First-principles data

Compound & Space group & Method & Mean Bader basin volume (Rb) [Å³] & Mean Bader basin volume (Os) [Å³] & Mean Bader basin volume (P) [Å³] \\
\hline
Rb$_{6}$OsP$_{4}$ & #186 & r2SCAN+rVV10 & 32.4 & 21.4 & 40.3 \\